Calculated properties

| Crystal | Space group | Theory | Remark | Energy relative to the I-43d structure [meV/atom] |
|---|---|---|---|---|
| phenacite-type Ge3N4 | - | PET-MAD-S 1.6 (machine-learned potential) | - | -61.08 |
| Ga-I | - | PET-OMat-S (machine-learned potential) | - | -29.80 |
| gamma-Si3N4 | Fd-3m | PBE | doubtful: it includes the strain energy of another functional's geometry | 45.06 |